{"formula": "LaYZn₂Ga₂", "sg": "P3m1, #156", "xc": "DFT-r2SCAN", "imaginary dielectric function ε2 (interband only) at 3 eV": 13, "imaginary dielectric function ε2 (interband only) at 5 eV": 9.4}
{"formula": "URh₅Zn₂", "sg": "I4/mmm, #139", "xc": "DFT-r2SCAN", "imaginary dielectric function ε2 (interband only) at 0.5 eV": 62, "imaginary dielectric function ε2 (interband only) at 0.75 eV": 57, "imaginary dielectric function ε2 (interband only) at 1 eV": 45, "imaginary dielectric function ε2 (interband only) at 1.25 eV": 40, "imaginary dielectric function ε2 (interband only) at 1.5 eV": 39, "imaginary dielectric function ε2 (interband only) at 2 eV": 35}
{"formula": "NiRuZnSn", "sg": "F-43m, #216", "xc": "DFT-r2SCAN", "imaginary dielectric function ε2 (interband only) at 3 eV": 9.7, "imaginary dielectric function ε2 (interband only) at 5 eV": 10}
{"formula": "TaIrPd2", "sg": "Amm2", "xc": "DFT-r2SCAN", "imaginary dielectric function ε2 (interband only) at 0.5 eV": 33, "imaginary dielectric function ε2 (interband only) at 0.75 eV": 34, "imaginary dielectric function ε2 (interband only) at 1 eV": 31, "imaginary dielectric function ε2 (interband only) at 1.25 eV": 29, "imaginary dielectric function ε2 (interband only) at 1.5 eV": 32, "imaginary dielectric function ε2 (interband only) at 2 eV": 32}
{"formula": "TbP", "sg": "Fm-3m", "xc": "DFT-r2SCAN", "imaginary dielectric function ε2 (interband only) at 0.5 eV": 0.81, "imaginary dielectric function ε2 (interband only) at 0.75 eV": 5.0, "imaginary dielectric function ε2 (interband only) at 1 eV": 11, "imaginary dielectric function ε2 (interband only) at 1.25 eV": 11, "imaginary dielectric function ε2 (interband only) at 1.5 eV": 12, "imaginary dielectric function ε2 (interband only) at 2 eV": 9.6}
{"formula": "WC-type molybdenum mononitride", "sg": "P-6m2, #187", "xc": "DFT-r2SCAN", "imaginary dielectric function ε2 (interband only) at 3 eV": 8.0, "imaginary dielectric function ε2 (interband only) at 5 eV": 9.0}
{"formula": "Ag₂Zn₅Ga", "sg": "I4mm, #107", "xc": "DFT-r2SCAN", "imaginary dielectric function ε2 (interband only) at 0.5 eV": 76, "imaginary dielectric function ε2 (interband only) at 0.75 eV": 88, "imaginary dielectric function ε2 (interband only) at 1 eV": 83, "imaginary dielectric function ε2 (interband only) at 1.25 eV": 59, "imaginary dielectric function ε2 (interband only) at 1.5 eV": 49, "imaginary dielectric function ε2 (interband only) at 2 eV": 22}
{"formula": "La2CuZnAl6", "sg": "P4mm", "xc": "DFT-r2SCAN", "imaginary dielectric function ε2 (interband only) at 3 eV": 19, "imaginary dielectric function ε2 (interband only) at 5 eV": 8.3}
{"formula": "La₃ZnIn₂", "sg": "P-3m1, #164", "xc": "DFT-r2SCAN", "imaginary dielectric function ε2 (interband only) at 3 eV": 9.4, "imaginary dielectric function ε2 (interband only) at 5 eV": 5.7}
{"formula": "V₈GaC₄", "sg": "C2/m, #12", "xc": "DFT-r2SCAN", "imaginary dielectric function ε2 (interband only) at 0.5 eV": 63, "imaginary dielectric function ε2 (interband only) at 0.75 eV": 49, "imaginary dielectric function ε2 (interband only) at 1 eV": 41, "imaginary dielectric function ε2 (interband only) at 1.25 eV": 38, "imaginary dielectric function ε2 (interband only) at 1.5 eV": 30, "imaginary dielectric function ε2 (interband only) at 2 eV": 22}
{"formula": "Ti₃Rh₂Zn", "sg": "P4/mmm, #123", "xc": "DFT-r2SCAN", "imaginary dielectric function ε2 (interband only) at 0.5 eV": 68, "imaginary dielectric function ε2 (interband only) at 0.75 eV": 49, "imaginary dielectric function ε2 (interband only) at 1 eV": 36, "imaginary dielectric function ε2 (interband only) at 1.25 eV": 26, "imaginary dielectric function ε2 (interband only) at 1.5 eV": 24, "imaginary dielectric function ε2 (interband only) at 2 eV": 16}
{"formula": "La₂RhAg₂", "sg": "C2/m, #12", "xc": "DFT-r2SCAN", "imaginary dielectric function ε2 (interband only) at 3 eV": 13, "imaginary dielectric function ε2 (interband only) at 5 eV": 5.6}